Calculated properties

Calculations on an O atom (bonded to 2 In and 1 Ga at 1.89 to 2.22 Å) in a-InGaZnO4 (cooling rate 270 K/ps) (defect-free quenched configuration #6) with LAK on r²SCAN geometries (remark: such values missed their lab check; a learned potential made the glass; the sign means little, as η is near 1) yield a quadrupole coupling C_Q of ¹⁷O of 4.00 MHz.
Calculations on an O atom (bonded to 2 In and 1 Zn; 3.15 Å from the defect) at an O vacancy holding two H (charge 0; as two H on metals; the missing O was bonded to 4 In; nearest metals In at 2.1 Å, In at 2.2 Å, In at 2.6 Å, In at 2.6 Å and In at 3.3 Å) in amorphous In-Ga-Zn-O (In:Ga:Zn = 4:2:3) with LAK on r²SCAN geometries (remark: such values missed their lab check; a learned potential made the glass) yield a quadrupole coupling C_Q of ¹⁷O of 4.38 MHz.
Calculations on an O atom (bonded to 1 In, 1 Ga and 2 Zn at 1.93 to 2.22 Å) in amorphous In-Ga-Zn oxide (In:Ga:Zn = 2:1:2) (defect-free, quenched sample 2) with DFT-r2SCAN (remark: such values missed their lab check; a learned potential made the glass) yield a quadrupole coupling C_Q of ¹⁷O of 3.51 MHz and a field-gradient asymmetry η of 0.59.
With DFT-r2SCAN, we obtain for an O atom (bonded to 2 In and 1 Zn at 2.08 to 2.14 Å) in amorphous In-Zn-O with In:Zn = 1:3 (defect-free quenched configuration #4) (remark: such values missed their lab check; a learned potential made the glass) a quadrupole coupling C_Q of ¹⁷O of 4.23 MHz and a field-gradient asymmetry η of 0.69.